Simulation summary

## MgRh₂TiO₆ [#146]
r²SCAN+U results
bulk modulus: 206 GPa

## Rh2O3 [R-3c]
r2SCAN meta-GGA results
electronic permittivity by r2SCAN: 14.20

## BaZn3GeN4 [Cm]
r2SCAN meta-GGA results
magnetic moment: 0.00 μB per atom

## Bi₄AsO₄Te [#65]
r2SCAN meta-GGA results
density: 9.25 g/cm³
energy above competing phases: 146 meV/atom
cohesive energy: 3.35 eV/atom
states at Fermi level: 0.27 per eV per atom

## MgZnTe₂ [#115], temperature: 300
Boltzmann equation in PET-MAD, on a structure that the potential relaxed and DFT didn't results
mean lattice thermal conductivity at 300 K by the Boltzmann equation in a learned potential: 14.54 W/(m K)
lattice thermal conductivity in its best direction at 300 K by the Boltzmann equation in a learned potential: 15.37 W/(m K)
lattice thermal conductivity in its worst direction at 300 K by the Boltzmann equation in a learned potential: 12.89 W/(m K)
ratio of the best direction's lattice thermal conductivity to the worst's at 300 K by the Boltzmann equation in a learned potential: 1.19
mean lattice thermal conductivity with one isotope of each element at 300 K by the Boltzmann equation in a learned potential: 15.20 W/(m K)
mean width of the phonons, as a share of their frequency, at 300 K by the Boltzmann equation in a learned potential: 0.80 %

## tenorite (CuO)
r²SCAN+U results
bulk modulus: 112 GPa

## Li₅Ni₄GaTi₂O₁₂ [#5]
HSE06 hybrid DFT results
theoretical least direct gap: 4.23 eV

## Zr2TiO3 [P-62m]
r2SCAN meta-GGA results
volume: 12.2 Å³ per atom

## Mg₁₉BeSe₂₀ [#156], gap: G0W0, wavelength: 589, thickness: 500
r²SCAN with independent particles and G0W0's gap, at long wavelengths results
long-wave refractive index by independent particles: 2.31
long-wave birefringence by independent particles: 0.015

## CaGa2N2 [R-3m]
HSE06 with spin-orbit coupling where it matters, at 300 K results
density-of-states mass of the holes in HSE06: 0.74 mₑ

## V₂Be₃Zn [#194]
r2SCAN meta-GGA results
density: 5.09 g/cm³
energy above competing phases: 36 meV/atom
cohesive energy: 3.88 eV/atom
states at Fermi level: 0.51 per eV per atom

## Bi2MgTiO6 [R3]
HSE06, of the electrons alone, at long wavelengths results
birefringence: 0.090
refractive index: 2.294

## Hg₂Ni₃WO₈ [#212]
r²SCAN+U results
density: 8.59 g/cm³
energy above competing phases: 79 meV/atom

## VO₂ [#87]
r²SCAN+U results
shear modulus: 51 GPa
Young's modulus: 137 GPa

## Bi₁₃Sb₂ [#12]
r²SCAN+rVV10 results
shear modulus: 10 GPa
Young's modulus: 28 GPa

## BeHg₆ [#148]
r2SCAN meta-GGA results
bulk modulus: 36 GPa

## Cs₃WO₃N [#19]
r2SCAN meta-GGA results
formation energy: -1.80 eV per atom

## Mg₆TiO₈ [#225]
r2SCAN meta-GGA results
bulk modulus: 148 GPa

## Cs₂TlInSb₂ [#15]
HSE06 hybrid DFT results
theoretical least direct gap: 0.75 eV
theoretical band gap with spin-orbit coupling: 0.13 eV

## Tl₂Ti₂O₇ [#14]
r2SCAN meta-GGA results
shear modulus: 64 GPa
Young's modulus: 168 GPa

## Sr₂RuC₁₈H₁₈Br₂Cl₄ [#2]
r²SCAN+rVV10 results
density: 2.57 g/cm³
energy above competing phases: 85 meV/atom
cohesive energy: 4.89 eV/atom

## MgB₇ [#74]
HSE06 hybrid DFT results
theoretical least direct gap: 2.52 eV
density: 2.66 g/cm³
energy above competing phases: -36 meV/atom
experiment: density = 2.59 g/cm³ (MgAlB14 type, powder)

## LaRuIrB₂ [#22]
r2SCAN meta-GGA results
shear modulus: 65 GPa
Young's modulus: 174 GPa

## BaLaScZrO₆ [#12]
DFT-LDA results
electronic permittivity: 5.06
lowest optical vibration at Γ: 63 cm⁻¹
highest vibration at Γ, with the longitudinal shift: 762 cm⁻¹
mean frequency of the polar vibrations: 130 cm⁻¹

## Sc(C2H3O3N2)(OH)F [P-1]
HSE06 hybrid DFT results
theoretical least direct gap: 5.55 eV
density: 1.46 g/cm³
energy above competing phases: 43 meV/atom

## K₂HgGeTe₄ [#121], temperature: 300
r2SCAN meta-GGA results
lattice thermal conductivity along c at 300 K by the Boltzmann equation in r2SCAN: 0.96 W/(m K)

## SnGe₃B₁₂ [#46]
r2SCAN meta-GGA results
density: 4.36 g/cm³
energy above competing phases: 41 meV/atom
cohesive energy: 5.55 eV/atom

## MgNi₃O₇ [#173]
r2SCAN meta-GGA results
bulk modulus: 118 GPa

## CoMn5S4 [Pm]
r2SCAN meta-GGA results
formation energy: -0.72 eV per atom

## SnONH [P21/m]
HSE06+D3 results
magnetic moment: 0.00 μB per atom

## Zn₄Si [#166]
r2SCAN meta-GGA results
density: 6.60 g/cm³
energy above competing phases: 171 meV/atom
cohesive energy: 1.93 eV/atom
states at Fermi level: 0.26 per eV per atom

## CsRbKSb [#216]
r²SCAN+rVV10 results
theoretical band gap: 1.58 eV